compound & symmetry & functional & result \\
\hline
K2ZnSiSe4 & Fddd, #70 & r2SCAN+rVV10 & per-atom electron population of the occupied K(3p) states 6.0; normalized first moment of the occupied K 3p projected density of states about the VBM -13.43 eV; per-atom electron population of the occupied Zn(3d) states 10; normalized first moment of the occupied Zn 3d projected density of states about the VBM -6.26 eV; per-atom electron population of the occupied Si(3p) states 2.4; per-atom electron population of the occupied Se(4p) states 4.9 \\
LaBr2Cl & P21/m, #11 & r2SCAN+rVV10 & per-atom electron population of the occupied La(5d) states 1.6; per-atom electron population of the occupied La(4f) states 0.2; normalized first moment of the occupied La 4f projected density of states about the VBM -1.34 eV; per-atom electron population of the occupied Br(4p) states 5.4; normalized first moment of the occupied Br 4p projected density of states about the VBM -1.41 eV; per-atom electron population of the occupied Cl(3p) states 5.4 \\
K7SrY2B15O30 & R32, #155 & r2SCAN meta-GGA & per-atom electron population of the occupied O(2p) states 5.0; normalized first moment of the occupied O 2p projected density of states about the VBM -2.44 eV \\
Ca5Mg2Zn2Ga & P4/mbm, #127 & r2SCAN meta-GGA & per-atom electron population of the occupied Zn(3d) states 10; zinc 3d band centre (filled states only, Fermi level at zero) -7.46 eV; per-atom electron population of the occupied Ga(4s) states 1.7; gallium 4s band centre (filled states only, Fermi level at zero) -5.89 eV; per-atom electron population of the occupied Ga(4p) states 3.5; gallium 4p band centre (filled states only, Fermi level at zero) -1.29 eV \\
FeRh2Pt & I-4m2, #119 & r2SCAN meta-GGA & per-atom electron population of the occupied Fe(3d) states 6.4; iron 3d band centre (filled states only, Fermi level at zero) -3.58 eV; per-atom electron population of the occupied Rh(4d) states 8.3; rhodium 4d band centre (filled states only, Fermi level at zero) -2.88 eV; per-atom electron population of the occupied Pt(5d) states 8.9; platinum 5d band centre (filled states only, Fermi level at zero) -3.92 eV \\
CsKMnI4 & P21/m, #11 & r2SCAN+U+rVV10 & per-atom electron population of the occupied Cs(5p) states 6.0; normalized first moment of the occupied Cs 5p projected density of states about the VBM -7.48 eV; per-atom electron population of the occupied K(3p) states 6.0; normalized first moment of the occupied K 3p projected density of states about the VBM -12.90 eV; per-atom electron population of the occupied Mn(3d) states 5.3; normalized first moment of the occupied Mn 3d projected density of states about the VBM -3.46 eV \\
Ca3RuIn3Sn2 & P-62m, #189 & r2SCAN meta-GGA & per-atom electron population of the occupied Ru(4d) states 7.7; ruthenium 4d band centre (filled states only, Fermi level at zero) -1.35 eV; per-atom electron population of the occupied In(5s) states 1.2; indium 5s band centre (filled states only, Fermi level at zero) -5.56 eV; per-atom electron population of the occupied In(5p) states 2.2; indium 5p band centre (filled states only, Fermi level at zero) -2.72 eV \\
ordered In0.25Ga0.75 & Fm-3m, #225 & r2SCAN meta-GGA & per-atom electron population of the occupied In(5s) states 1.1; indium 5s band centre (filled states only, Fermi level at zero) -4.80 eV; per-atom electron population of the occupied In(5p) states 1.7; indium 5p band centre (filled states only, Fermi level at zero) -4.41 eV; per-atom electron population of the occupied Ga(4s) states 1.3; gallium 4s band centre (filled states only, Fermi level at zero) -4.99 eV \\
YMgRh4 & F-43m & r2SCAN meta-GGA & per-atom electron population of the occupied Y(4d) states 2.1; yttrium 4d band centre (filled states only, Fermi level at zero) -2.48 eV; per-atom electron population of the occupied Rh(4d) states 8.3; rhodium 4d band centre (filled states only, Fermi level at zero) -2.51 eV \\
Ba2Mg3In5 & Ibam, #72 & r2SCAN meta-GGA & per-atom electron population of the occupied Ba(5p) states 6.0; barium 5p band centre (filled states only, Fermi level at zero) -13.84 eV; per-atom electron population of the occupied In(5s) states 1.4; indium 5s band centre (filled states only, Fermi level at zero) -5.32 eV; per-atom electron population of the occupied In(5p) states 2.8; indium 5p band centre (filled states only, Fermi level at zero) -1.91 eV \\
Rb3MgCd2Cl9 & P-3m1, #164 & r2SCAN+rVV10 & per-atom electron population of the occupied Rb(4p) states 6.0; normalized first moment of the occupied Rb 4p projected density of states about the VBM -8.56 eV; per-atom electron population of the occupied Cd(4d) states 10; normalized first moment of the occupied Cd 4d projected density of states about the VBM -6.55 eV; per-atom electron population of the occupied Cl(3p) states 5.7; normalized first moment of the occupied Cl 3p projected density of states about the VBM -1.19 eV \\
Ac(SeO4)Cl & C2/m, #12 & r2SCAN meta-GGA & per-atom electron population of the occupied Cl(3p) states 5.4; normalized first moment of the occupied Cl 3p projected density of states about the VBM -0.74 eV; per-atom electron population of the occupied O(2p) states 4.7; normalized first moment of the occupied O 2p projected density of states about the VBM -2.89 eV \\
BaAu2Zn3 & C2/m, #12 & r2SCAN meta-GGA & per-atom electron population of the occupied Ba(5p) states 6.0; barium 5p band centre (filled states only, Fermi level at zero) -13.94 eV; per-atom electron population of the occupied Au(5d) states 9.8; gold 5d band centre (filled states only, Fermi level at zero) -4.88 eV; per-atom electron population of the occupied Zn(3d) states 10; zinc 3d band centre (filled states only, Fermi level at zero) -7.61 eV \\
YCu9Si2 & I41/amd, #141 & r2SCAN meta-GGA & per-atom electron population of the occupied Y(4d) states 2.2; yttrium 4d band centre (filled states only, Fermi level at zero) -2.47 eV; per-atom electron population of the occupied Cu(3d) states 9.7; copper 3d band centre (filled states only, Fermi level at zero) -3.33 eV; per-atom electron population of the occupied Si(3p) states 3.5; silicon 3p band centre (filled states only, Fermi level at zero) -4.16 eV \\
Ru4Rh4Pt & I4/mmm & r2SCAN meta-GGA & per-atom electron population of the occupied Ru(4d) states 7.1; ruthenium 4d band centre (filled states only, Fermi level at zero) -3.27 eV; per-atom electron population of the occupied Rh(4d) states 8.2; rhodium 4d band centre (filled states only, Fermi level at zero) -3.11 eV; per-atom electron population of the occupied Pt(5d) states 8.8; platinum 5d band centre (filled states only, Fermi level at zero) -3.93 eV \\
Ce3Pb5Sn2 & Cmmm, #65 & r2SCAN meta-GGA & per-atom electron population of the occupied Pb(6p) states 2.3; lead 6p band centre (filled states only, Fermi level at zero) -2.24 eV; per-atom electron population of the occupied Sn(5s) states 1.4; tin 5s band centre (filled states only, Fermi level at zero) -7.06 eV; per-atom electron population of the occupied Sn(5p) states 2.6; tin 5p band centre (filled states only, Fermi level at zero) -2.07 eV \\